Computed values

Crystal, Space group, Theory, Result
orthorhombic Hg(NO3)I, "Pnma, orthorhombic", r2SCAN+rVV10, "hole effective mass along b 3.6 m_0; hole effective mass along a 10 m_0; m*h,∥c 11 m_0"
tetragonal Sr3Ge2O7, "I4/mmm, tetragonal", r2SCAN, "mh (∥ ab) 3.5 m_0; m*h,∥c 1.9 m_0"
orthorhombic C6H16Cl2N12O, "Cmc21, orthorhombic", r2SCAN+rVV10, "m*h,∥c 5.2 m_0"
K2Pu3O8(SeO3)2, P-1, r2SCAN, hole effective mass along a direction 6° from [111] 3.2 m_0; hole effective mass along a direction 10° from [1−1−1] 11 m_0
scheelite-type BaMoO4, I41/a, r2SCAN, "mh (∥ ab) 3.5 m_0; m*h,∥c 9.5 m_0"
hexagonal Cr3TeO8, "P63mc, hexagonal", r2SCAN+U, "mh (∥ ab) 2.7 m_0; m*h,∥c 16 m_0"
KBeUS4, P21/m, r2SCAN, hole effective mass along b 0.21 m_0; hole effective mass along a 0.31 m_0; out-of-plane hole effective mass (⊥ ab) 9.9 m_0
triclinic ReSi2O3(PO4)3, "P-1, triclinic", r2SCAN, effective hole mass along a direction 2 degrees from the crystallographic b axis 3.0 m_0; effective mass of holes at 6° to the ab-plane normal 22 m_0
CeBr3, Cmcm, r2SCAN+rVV10, hole effective mass along a 47 m_0
orthorhombic SrCa2SnH2, "Cmcm, orthorhombic", r2SCAN, "hole effective mass along a 0.19 m_0; hole effective mass along b 1.6 m_0; m*h,∥c 1.6 m_0"
trigonal Bi2TeSCl2, "P3m1, trigonal", r2SCAN+rVV10, "mh (∥ ab) 1.7 m_0; m*h,∥c 16 m_0"
monoclinic Mg2Pt3O8, "C2/m, monoclinic", r2SCAN, effective hole mass along a direction tilted 2° from the c axis 1.4 m_0; hole effective mass along b 2.1 m_0; hole effective mass at 2° from the a* axis 3.1 m_0
LaAgW2O8, C2/m, r2SCAN, hole effective mass at 7° from the a* axis 1.5 m_0; effective hole mass along a direction tilted 7° from the c axis 30 m_0
monoclinic Ca3Si2As4, "P21/c, monoclinic", r2SCAN, hole effective mass along b 0.57 m_0; hole effective mass at 23° from the a* axis 0.57 m_0; effective hole mass along a direction tilted 23° from the c axis 1.2 m_0
Rb2NbF6, P-3m1, r2SCAN, mh (∥ ab) 44 m_0
monoclinic Li5AgSe3, "C2/c, monoclinic", r2SCAN, "m*h,∥c 0.38 m_0; hole effective mass along b 1.2 m_0; hole effective mass along a* 5.4 m_0"
monoclinic Na2Ag2CdBr6, "C2/m, monoclinic", r2SCAN+rVV10, effective mass of holes at 7° to the ab-plane normal 1.3 m_0; hole effective mass along b 1.8 m_0; hole eff. mass (7° from a) 3.3 m_0
triclinic C8H16N4S2, "P-1, triclinic", r2SCAN+rVV10, hole effective mass along a direction 18° from [1−1−1] 1.4 m_0; hole effective mass at 23° from the a* axis 18 m_0; hole effective mass along a direction 9° from [11−1] 30 m_0
monoclinic KSb3O5, "P21/c, monoclinic", r2SCAN, hole effective mass along b 1.5 m_0; effective hole mass along a direction tilted 6° from the c axis 1.9 m_0; hole effective mass at 6° from the a* axis 6.7 m_0
monoclinic CsK3As2O5, "Cm, monoclinic", r2SCAN, hole eff. mass (14° from a) 1.9 m_0; effective mass of holes at 14° to the ab-plane normal 4.1 m_0; hole effective mass along b 11 m_0
Cu2PdCl4, I4/m, r2SCAN, "mh (∥ ab) 6.7 m_0; m*h,∥c 7.6 m_0"
rhombohedral PtSn3S8, "R-3m, rhombohedral", r2SCAN+rVV10, "mh (∥ ab) 1.8 m_0; m*h,∥c 0.76 m_0"
monoclinic InTeS, "P21/c, monoclinic", r2SCAN+rVV10, "hole effective mass along b 0.17 m_0; m*h,∥c 0.57 m_0; hole effective mass along a 13 m_0"
orthorhombic AgCrSnSe3, "Cmcm, orthorhombic", r2SCAN, "m*h,∥c 1.1 m_0; hole effective mass along a 1.1 m_0; hole effective mass along b 1.1 m_0"
hexagonal GdHBr2, "P63/mmc, hexagonal", r2SCAN+rVV10, "mh (∥ ab) 1.7 m_0; m*h,∥c 1.1 m_0"
rhombohedral Tl2CaSnO6, "R3, rhombohedral", r2SCAN, "mh (∥ ab) 6.2 m_0; m*h,∥c 5.3 m_0"
CsSrPS4, P21/m, r2SCAN+rVV10, hole effective mass along b 0.56 m_0; hole effective mass along a 4.5 m_0
α-BaZn2P2, -, r2SCAN, "hole effective mass along a 0.27 m_0; m*h,∥c 0.76 m_0; hole effective mass along b 0.95 m_0"
BaSeS, Cmcm, r2SCAN+rVV10, "m*h,∥c 0.38 m_0; hole effective mass along b 0.91 m_0; hole effective mass along a 3.4 m_0"
trigonal SbP2O6F2, "P-3, trigonal", r2SCAN+rVV10, mh (∥ ab) 12 m_0
trigonal Tl2WO4, "P-3m1, trigonal", r2SCAN, "mh (∥ ab) 3.1 m_0; m*h,∥c 1.6 m_0"
orthorhombic AlPu3S6, "Cmc21, orthorhombic", r2SCAN, "m*h,∥c 11 m_0"